Simulation summary

Calculations on a vacant Sr site in Sr2TiO9P2 (Cc) (Wyckoff position 4a (-0.0, 0.04, -0.0)) with r2SCAN with HSE06 band edges yield a ZPL energy for electron capture by the -1 charge state of 3.02 eV, a lattice relaxation energy for electron capture by the -1 charge state of 1.31 eV, a mean phonon energy Eph for capture of an electron by the -1 charge state of 80 meV, a lower bound to the Huang-Rhys S factor for electron capture at a centre in charge state -1 of 16.4, a classical ΔEb for nonradiative electron capture at charge -1 of 0.56 eV and an emission maximum assuming radiative electron capture by a center of charge -1 of 1.71 eV.
Calculations on Si on V's site in tetragonal scheelite BiVO4 (I41/a) with hybrid DFT (HSE06) yield a transition level (+1/-1) above Ev of 0.62 eV and a transition level (+1/-1) below Ec of 2.67 eV.
With r2SCAN with HSE06 band edges, we obtain for Mg on the Ga site in GaMgF5 (C2221) (remark: further charges may be stable) a 300 K emission peak width (FWHM) for capture of a CBM electron by the 0 charge state of 0.84 eV.
With DFT (r2SCAN), we obtain for a neutral vacant Ge site in BeCu2GeS4 (I-42m) (germanium-rich environment) an E_f (unrelaxed) of 3.61 eV.
With DFT (r2SCAN), we obtain for the (110) surface of NaAg2 (Fd-3m) (ending in half a plane of Ag over NaAg) a directionally averaged tensile surface stress of 0.2 N/m.
Calculations on a neutral O vacancy in PKU-5 (Al4B6O15) (site 9b at 0.07 0.68 0.26, O-rich) with DFT (r2SCAN) yield an E_f (unrelaxed) of 7.25 eV and a total magnetic moment change ΔM of 0.0 μB.
With r2SCAN+U, we obtain for the (10-14) surface of rhombohedral CoZrF6 (R-3) (ending in half a plane of F over half a plane of F and CoZrF2) an on-site magnetic moment μ of the outermost Co atoms of 2.56 μB.
With DFT (r2SCAN), we obtain for a complex of Ge incorporated on the Si sublattice and H at an interstitial site in 4H-silicon carbide a metastable donor level (+1/0) above Ev of 1.91 eV and a metastable acceptor level (0/-1) above Ev of 0.83 eV.
With r2SCAN with HSE06 band edges, we obtain for H at an interstitial site in niobium(V) oxide (P1) a donor level (+1/0) above Ev of 3.04 eV and a donor level (+1/0) below Ec of 0.01 eV.
As measured, Si (Fd-3m) has a defect level above the valence band of 1.056 eV (for P, donor) and a defect level below the conduction band of 0.045 eV (for P, donor, 0/+). With r2SCAN with HSE06 band edges, we obtain for substitutional P in hexagonal diamond silicon a donor level (+1/0) above Ev of 0.94 eV and a donor level (+1/0) below Ec of 0.03 eV.
With hybrid DFT (HSE06), we obtain for a complex of P incorporated on the Si sublattice and a vacant Si site in hafnon (hafnium silicate) (remark: P_Si–v_Si(-5) has rearranged away from the named sites; P_Si–v_Si(-5) may not be converged; P_Si–v_Si can rearrange into a lower defect; shallow levels aren't counted) a lowest stable q of -5 e.
Calculations on the (0001) surface of TaMnGe (P-62m) (ending in Mn3Ge2 over Ta3Ge and, on the other side, ending in Ta3Ge over Mn3Ge2) with DFT (r2SCAN) yield an average surface formation energy of 2.35 J/m² and a mean tensile surface stress averaged over in-plane directions of 2.4 N/m.
With hybrid DFT (HSE06), we obtain for the (10-11) face of Ti3La4O12 (R-3) (terminated by O over Ti, from the bulk band edges) an electron affinity of 2.66 eV.
With DFT (r2SCAN), we obtain for the (001) surface of MnFe2AuN (P4/mmm) (ending in MnAu over Fe2N) a vacuum work function of 4.28 eV.
With DFT (r2SCAN), we obtain for the (110) face of spinel Rh2CdO4 (terminated by half a plane of Rh over O) a vacuum work function of 4.95 eV.
Calculations on the (110) surface of Rb2PuCl5 (Pnma) (ending in Cl over Cl) with r2SCAN+rVV10 yield an E_surf of 0.31 J/m².
With hybrid DFT (HSE06), we obtain for the (001) face of ordered Ga1.75Al0.25O3 (P-1) (terminated by O over 2 Ga, O and O, from the bulk band edges) an electron affinity of 3.86 eV.
With DFT (r2SCAN), we obtain for the (103) face of Fe2DyGe2 (I4/mmm) (terminated by Fe over Ge) an E_surf of 1.25 J/m².
Calculations on the (100) surface of MnOF2 (P21/c) (ending in half a plane of O over half a plane of O and F, from the bulk band edges) with DFT (r2SCAN) yield an electron affinity of 5.52 eV.
With DD-RSH-CAM, we obtain for interstitial Li in Au2O(SeO3)2 (Pba2) (remark: further charges may be stable) a donor level (+1/0) above Ev of 2.98 eV and a donor level (+1/0) below Ec of 1.17 eV.
With DFT (r2SCAN), we obtain for GaTi2N (P63/mmc) a NN Ti–N separation of 2.08 Å and a NN Ti–Ga separation of 2.77 Å.
Calculations on O on Cl's site in ScOCl (Pmmn) with r2SCAN+rVV10 with HSE06 band edges yield a 300 K emission peak width (FWHM) for capture of a CBM electron by the 0 charge state of 0.78 eV.
With r2SCAN+rVV10, we obtain for VTeSe (C2/m) an energy of exfoliation of 20.4 meV/Å^2, an exfoliation energy of 74 meV atom⁻¹, an exfoliation energy relative to a lower-energy bulk stacking of 23.1 meV/Å^2, a density of states D(EF) of the free-standing layer of 0.31 per eV per atom and a work function W of the 2D sheet of 5.25 eV.
With DFT (r2SCAN), we obtain for the (110) face of NaIO2F2 (Cmcm) (terminated by half a plane of Na over F, from the bulk band edges) an electron affinity of 2.23 eV.
With hybrid DFT (HSE06), we obtain for H at an interstitial site in MgAg2SiTe4 (I-42m) a transition level (+1/-1) above Ev of 0.60 eV and a transition level (+1/-1) below Ec of 0.82 eV.
With r2SCAN with HSE06 band edges, we obtain for N on S's site in CdZnS2 (Pna21) (site 4a at 0.07 0.61 0.64) (remark: further charges may be stable) an unpaired electron count at charge +2 of 1, an unpaired electron count at charge 0 of 1 and an unpaired electron count at charge -1 of 0.00.
With DFT (r2SCAN), we obtain for copper(III) oxide (R-3c) a magnetic moment per atom of 0.00 μB per atom.
With DFT (r2SCAN), we obtain for the (130) face of V4Si2C (Pbam) (terminated by V over V and V) a vacuum work function of 4.24 eV.
Calculations on the (101) face of CdNaSb (Pnma) (terminated by NaSb over Na, from the bulk band edges) with r2SCAN+rVV10 yield a valence band maximum below the vacuum level of 3.62 eV.
Calculations on Ir_{i} diffusion in NiAs-type SnIr (path: the easiest that leads in all three directions) with r2SCAN on a learned potential's paths yield a migration barrier Em for 3D percolation of 2.47 eV.
With hybrid DFT (HSE06), we obtain for the (001) surface of Ba3Ca2Si2N6 (C2/c) (ending in Ba over N, from the bulk band edges) a valence band maximum below the vacuum level of 2.35 eV.
With DFT (r2SCAN), we obtain for the (0001) face of Sn3Zr5 (P63/mcm) (terminated by half a plane of Zr over Zr3Sn3) a directionally averaged tensile surface stress of 1.8 N/m.